First-principles data

Q: What does r2SCAN meta-GGA give for Be6NiCo2 [P-62m, No. 189]?
A: The magnetic moment is 0.00 μB per atom.

Q: What does r2SCAN meta-GGA give for Zn3LaSrNaO6 [Pna21, No. 33]?
A: The lattice thermal conductivity along a at 300 K by the Boltzmann equation in r2SCAN is 2.52 W/(m K), the lattice thermal conductivity along b at 300 K by the Boltzmann equation in r2SCAN is 1.91 W/(m K), the lattice thermal conductivity along c at 300 K by the Boltzmann equation in r2SCAN is 2.15 W/(m K), the free path beyond which half of the heat is carried at 300 K by the Boltzmann equation in r2SCAN is 22.0 nm, the mean lattice thermal conductivity with one isotope of each element at 300 K by the Boltzmann equation in r2SCAN is 2.20 W/(m K) and the share of the heat-carrying phonons' scattering that is by four-phonon collisions at 300 K by the Boltzmann equation in r2SCAN is 12.8 %.

Task: estimate the r2SCAN+rVV10 result for Re2PbO6 [R-3m, No. 166].
Answer: spin polarisation of the current, negative for the minority spin 0.00 %, root-mean-square Fermi velocity 4.43 10⁵ m/s, lowest plasma frequency of any direction 0.92 eV, resistivity times mean free path 28.7 10⁻¹⁶ Ω m², resistivity times mean free path, along the best axis 11.0 10⁻¹⁶ Ω m² and resistivity times mean free path, along the worst axis 143.6 10⁻¹⁶ Ω m²

Task: estimate the r2SCAN meta-GGA result for Co4W2Ti2CaNaGeAs5 [Pm, No. 6].
Answer: bulk modulus 104 GPa

Task: estimate the r2SCAN meta-GGA result for Zn6TlNaK2O8 [P21, No. 4].
Answer: lattice thermal conductivity along a at 300 K by the Boltzmann equation in r2SCAN 0.85 W/(m K), lattice thermal conductivity along b at 300 K by the Boltzmann equation in r2SCAN 1.01 W/(m K), lattice thermal conductivity along c at 300 K by the Boltzmann equation in r2SCAN 1.37 W/(m K), free path beyond which half of the heat is carried at 300 K by the Boltzmann equation in r2SCAN 5.6 nm, mean lattice thermal conductivity with one isotope of each element at 300 K by the Boltzmann equation in r2SCAN 1.07 W/(m K) and share of the heat-carrying phonons' scattering that is by four-phonon collisions at 300 K by the Boltzmann equation in r2SCAN 13.0 %

Task: estimate the r2SCAN+rVV10 result for Hg2Li4P2Se [P-3m1, No. 164].
Answer: volume 18.8 Å³ per atom

Q: What does r2SCAN meta-GGA give for KIO3 [R3c, No. 161] (remark: without LO-TO splitting)?
A: The highest zone-center phonon is 795 cm⁻¹.

Task: estimate the HSE06 hybrid DFT result for Ba4Nb2O9 [P321].
Answer: calculated band gap 5.21 eV

Q: What does r2SCAN meta-GGA give for Ga3S4 [Fd-3m, No. 227]?
A: The bulk modulus is 80 GPa.

Q: What does r2SCAN meta-GGA give for SnTi2SrO6 [R3m, No. 160]?
A: The density is 5.37 g/cm³, the energy above competing phases is 67 meV/atom and the cohesive energy is 6.09 eV/atom.

Task: estimate the r2SCAN meta-GGA result for SrSbO3 [R-3, No. 148].
Answer: magnetic moment 0.00 μB per atom

Task: estimate the Boltzmann equation in PET-MAD, on a structure that the potential relaxed and DFT didn't result for LaSr3O4 [P4/mmm, No. 123] (temperature: 300) (remark: without scattering by electrons; metallic, and in good metals electrons carry most of the heat; the lattice part leaves out scattering by electrons, so may be too high).
Answer: mean lattice thermal conductivity at 300 K by the Boltzmann equation in a learned potential 6.64 W/(m K), lattice thermal conductivity in its best direction at 300 K by the Boltzmann equation in a learned potential 7.04 W/(m K), lattice thermal conductivity in its worst direction at 300 K by the Boltzmann equation in a learned potential 6.44 W/(m K), ratio of the best direction's lattice thermal conductivity to the worst's at 300 K by the Boltzmann equation in a learned potential 1.09, mean lattice thermal conductivity with one isotope of each element at 300 K by the Boltzmann equation in a learned potential 6.66 W/(m K) and lattice thermal conductivity along a at 300 K by the Boltzmann equation in a learned potential 6.44 W/(m K)

Task: estimate the HSE06 hybrid DFT result for Zn2NaKAs2 [P-3m1, No. 164].
Answer: calculated least direct gap 1.30 eV

Q: What does r2SCAN+rVV10 give for Li2BaSnS4 [I-42m]?
A: The magnetic moment is 0.00 μB per atom.

Q: What does PBEsol, with HSE06's band energies give for 1T-SnSe2 [P-3m1] (carriers: holes)?
A: The hole mobility from full matrix elements, along the best axis is 56 cm²/(V s), the hole mobility in the basal plane, where the crystal is tetragonal, trigonal or hexagonal is 17 cm²/(V s), the hole mobility along c, where the crystal is tetragonal, trigonal or hexagonal is 56 cm²/(V s), the weighted hole mobility, the mobility times the density-of-states mass to the power 3/2 is 180 cm²/(V s), the momentum relaxation time of holes is 12 fs and the size of the Seebeck coefficient with 10¹⁸ holes per cm³, by that model is 580 μV/K.

Q: What does HSE06 hybrid DFT give for Sn3CuPt3Hf3CaSb [R3m, No. 160]?
A: The calculated band gap is 0.48 eV.

Task: estimate the HSE06 hybrid DFT result for InZnNS [Pmn21, No. 31].
Answer: electron mass in HSE06, in the heaviest direction 0.15 mₑ, least vertical distance from the electrons' band to the next, near its edge, in HSE06 2.15 eV and least vertical distance from the electrons' band to the next, near its edge, in HSE06, up to 5 eV 2.15 eV

Task: estimate the HSE06 hybrid DFT result for La3Au3Bi3As [R3c].
Answer: volume 26.7 Å³ per atom

Q: What does r2SCAN+U give for BeTi3B6O16 [R3m]?
A: The volume is 8.1 Å³ per atom.

Q: What does phonons alone in PBEsol, with the spins held in order, at 300 K give for Fe3Pd [P4/mmm]?
A: The phonon-limited resistivity at 300 K is 4.11 μΩ cm and the phonon-limited mean free path of electrons at 300 K is 47.9 nm.

Q: What does r2SCANh give for MgGa(CN2)2(OH) [P1, No. 1]?
A: The electronic permittivity is 3.37, the lowest optical vibration at Γ is 133 cm⁻¹ and the highest vibration at Γ, with the longitudinal shift is 3781 cm⁻¹.

Task: estimate the r2SCAN+rVV10 result for the (0 0 1) surface of MgCs2GeTe4 [Fddd, No. 70].
Answer: ionization energy 4.56 eV

Task: estimate the ensemble Monte Carlo (on r2SCAN's valleys corrected by HSE06) result for GaInSe3 [Cc, No. 9] (bands: hse06, direction: fastest, kelvin: 300, field: 100, length: 50).
Answer: maximum drift velocity of electrons 1.28 10⁷ cm/s, fall of the electrons' velocity between the field of its maximum and twice that field 28 %, drift velocity of electrons at 100 kV/cm 0.75 10⁷ cm/s and mean velocity of electrons over their first 50 nm at 100 kV/cm 2.50 10⁷ cm/s

Task: estimate the G0W0@r2SCAN result for Li2BaIr [Cmcm] (start: r²SCAN).
Answer: lifetime of electrons at 2 eV by G0W0 3.4 fs, inelastic mean free path of electrons at 2 eV by G0W0 1.3 nm, lifetime of holes at 2 eV by G0W0 3.2 fs, inelastic mean free path of holes at 2 eV by G0W0 0.4 nm and inelastic mean free path of electrons at 5 eV by G0W0 0.5 nm